DFT results

We ran r2SCAN on TiNbMo$_{2}$ (Imm2) (+1.6% uniaxial strain along [100]) and found that its average volume per atom is 16 Å³ per atom. We ran PBEsol on a 2D slab of tin monoxide (SnO) and found that its conduction band minimum below the vacuum level is 2.8 eV.